Calculated properties

hydrogen-terminated silicon (110) surface with one H atom on each topmost Si, MoO2Cl2 adsorbed, 1.25 nm² cell; r2SCAN+rVV10; minimum interatomic distance between Mo of the adsorbed molecule and H of the substrate surface 2.87 Å
SiOCH, modeled as methylated amorphous SiO2 with 2.8 Si-CH3 and 1.4 OH per nm², MoO2Cl2 adsorbed on a full inhibitor layer of (dimethylamino)trimethylsilane (bound by SiMe3(NMe2) + H* → SiC3H9* + C2H7N; 0.7 per nm²), 1.45 nm² cell; r2SCAN+rVV10 (remark: one patch of a glass that a learned potential made; the slab may have a lower form); minimum interatomic distance between Mo of the adsorbed molecule and H of the substrate surface 3.04 Å; precursor Mo height above the top non-hydrogen atom of the undisturbed layer -1.1 Å; net molecular charge in the adsorbed state (Bader partitioning) 0.00 e